First-principles data

Calculations on ZnS (P63mc) (biaxial ε_∥ = +2%, (0001) plane) with Stillinger-Weber (force field) yield a ΔE vs. the undeformed cell of 4.576 meV atom⁻¹ and a half-trace of the in-plane stress tensor (compression negative) of 1.885 GPa. Calculations on ZrNbSi2Bi2 (P4mm) (under uniaxial strain of +1.2% in the [001] direction) with r2SCAN yield a ΔE vs. the undeformed cell of 1.063 meV atom⁻¹ and an axial stress under uniaxial loading (tensile positive) of 1.444 GPa. Calculations on LaIn2BiSe4 (P2/m) (biaxial ε_∥ = -2.4%, (010) plane) with PBEsol yield a ΔE vs. the undeformed cell of 7.153 meV atom⁻¹ and a half-trace of the in-plane stress tensor (compression negative) of -1.780 GPa. With PET-OMAD-S (machine-learned potential), we obtain for HfZrMo4O16 (C2) (+1% biaxial strain in the (001) plane) a ΔE vs. the undeformed cell of 1.492 meV atom⁻¹ and a half-trace of the in-plane stress tensor (compression negative) of 1.797 GPa. With r2SCAN, we obtain for In3Ga2As5 (C2) (+2.4% biaxial strain in (100), no Poisson relaxation) a ΔE vs. the undeformed cell of 12.58 meV atom⁻¹ and a half-trace of the in-plane stress tensor (compression negative) of 3.079 GPa. With r2SCAN, we obtain for AgCu3Zn4 (P4/mmm) (under uniaxial strain of -0.75% in the [001] direction) (remark: doubtful: the k-mesh, or the interpolation on it, may be too coarse) a ΔE vs. the undeformed cell of 0.169 meV atom⁻¹ and an axial stress under uniaxial loading (tensile positive) of -0.578 GPa. Calculations on Zr3TiSe4 (Fdd2) (biaxial ε_∥ = -0.8%, (100) plane) with PET-OMAD-S (machine-learned potential) yield a ΔE vs. the undeformed cell of 1.746 meV atom⁻¹ and a half-trace of the in-plane stress tensor (compression negative) of -1.832 GPa. Calculations on WTiSn2Se8 (C2/m) (biaxial ε_∥ = +1%, (001) plane) with PBEsol yield a ΔE vs. the undeformed cell of 0.845 meV atom⁻¹ and a half-trace of the in-plane stress tensor (compression negative) of 0.577 GPa. Calculations on Fe10CoPd (C2/m) (+1% uniaxial strain along [010]) with PET-OMat-S (machine-learned potential) yield a ΔE vs. the undeformed cell of 0.419 meV atom⁻¹ and an axial stress under uniaxial loading (tensile positive) of 1.144 GPa. With PBEsol, we obtain for chalcopyrite ZnGeAs2 (biaxial ε_∥ = +2%, (100) plane) a ΔE vs. the undeformed cell of 5.118 meV atom⁻¹ and a half-trace of the in-plane stress tensor (compression negative) of 1.936 GPa. Calculations on GeC (P63/mmc) (-3.6% uniaxial deformation along [0001], cell otherwise fixed) with rev-vdW-DF2 yield a ΔE vs. the undeformed cell of 2.824 meV atom⁻¹ and an axial stress under uniaxial loading (tensile positive) of -1.342 GPa. Calculations on SnGe7C2 (I-4m2) (+1.5% uniaxial deformation along [100], cell otherwise fixed) with r2SCAN yield a ΔE vs. the undeformed cell of 1.593 meV atom⁻¹ and an axial stress under uniaxial loading (tensile positive) of 1.937 GPa. With MACE-MPA-0 (machine-learned potential), we obtain for IrIn2 (Fddd) (-2.25% uniaxial deformation along [100], cell otherwise fixed) a ΔE vs. the undeformed cell of 5.915 meV atom⁻¹ and an axial stress under uniaxial loading (tensile positive) of -4.240 GPa. With PET-OMat-S (machine-learned potential), we obtain for CsGaSe3 (Cc) (sheared by +4.5% between the [100] and [010] axes) a ΔE vs. the undeformed cell of 0.806 meV atom⁻¹ and a σ_shear of 0.170 GPa. Calculations on In6N4PAs (P3m1) (biaxial ε_∥ = -1%, (0001) plane) with mBEEF (remark: doubtful) yield a ΔE vs. the undeformed cell of 2.245 meV atom⁻¹. With r2SCAN, we obtain for Sc3GaAl4N8 (Cm) (biaxial ε_∥ = +1%, (010) plane) a ΔE vs. the undeformed cell of 2.222 meV atom⁻¹ and a half-trace of the in-plane stress tensor (compression negative) of 3.130 GPa.